First-principles data

MACE-MPA-0 (machine-learned potential) run on ordered Pb2SnS0.5Te2.5 (space group No. 156) finished: formation energy = -0.40 eV/atom
DFT (LDA) run on CdO4Sn3 (space group No. 38) finished: density of states within about 0.2 eV of the Fermi level = 0.075 states/eV per atom
DFT-PBEsol run on Ce2O3 (space group P-3m1) (remark: doubtful) finished: density of states within about 0.2 eV of the Fermi level = 1.701 states/eV per atom
MS-B86bl run on Ni6Al5Si (space group Cmmm) (remark: doubtful: it includes the strain energy of another functional's geometry) finished: formation energy = -0.66 eV/atom
DFT-r2SCAN run on In2SSnTe2 (space group No. 156) finished: formation energy = -0.36 eV/atom
rev-vdW-DF2 run on Ca3Cu2O4Cl2 (space group I4/mmm) finished: density of states within about 0.4 eV of the Fermi level = 0.144 states/eV per atom
DFT-PBEsol run on CdCu2S2Se2Si (space group No. 5) finished: transverse speed of sound in a polycrystal = 2.363 km/s, elastic Debye temperature = 290.0 K
DFT-HSE06 run on Cl4Li2Mn (space group No. 82), UUD spin structure finished: net magnetic moment = 0.24 μB/atom
vdW-DF-cx run on AlMgNi2 (space group No. 123) finished: density of states within about 0.2 eV of the Fermi level = 0.513 states/eV per atom, mean Fermi velocity = 4.942 10⁵ m/s
WC run on AlCo3Mo2 (space group No. 123) finished: density of states within about 0.2 eV of the Fermi level = 0.490 states/eV per atom
DFT-r2SCAN run on Ag8Pd (space group No. 164) finished: calculated band gap = 0.00 eV
HSE12 run on AsFO (space group No. 4) finished: calculated smallest direct gap = 6.048 eV
DFT-PBEsol run on Ba2InBi5 (space group I4mm), -3.6% uniaxial strain along [110] finished: mean transverse strain = 1.619 %
DFT-PBEsol run on CoRu8 (space group I4/mmm) finished: volume = 13.0 Å³/atom
r2SCAN+rVV10 run on In2Mn3Si (space group No. 65) (remark: doubtful: the cells may differ in a second way, such as a distortion that only some of them made, so their differences needn't come from the stated change) finished: net magnetic moment = 1.50 μB/atom
DFT (LDA) run on GePtTa (space group No. 11) finished: volume = 15.7 Å³/atom
r2SCAN+D3(BJ) run on C2Cl2FNS (space group No. 19), +1.2% biaxial strain parallel to (001) finished: mean electron effective mass = 2.67 m_e
DFT-PBEsol run on AuS3SrY (space group No. 11) finished: volume = 22.7 Å³/atom
PET-OMAD-S (machine-learned potential) run on TiCu2Ga5 (space group I4/mmm), +1% biaxial strain in the (001) plane finished: volume = 14.2 Å³/atom
DFT (LDA) run on Sc2MnIr3 (space group P-3m1) finished: net magnetic moment = 0.72 μB/atom
DFT-r2SCAN run on ordered SrMg0.25Zn0.75Ge (space group No. 44) (remark: doubtful: it includes the strain energy of another functional's geometry) finished: formation energy = -0.60 eV/atom
DFT-r2SCAN run on BiNa5O5 (space group No. 12) finished: formation energy = -1.55 eV/atom
DFT-PBEsol run on TiIrGe (space group P-6m2) (remark: without LO-TO splitting) finished: highest zone-center phonon frequency = 264 cm-1
MGGAC run on BaBF5 (space group Pmn21) finished: mean electron effective mass = 0.62 m_e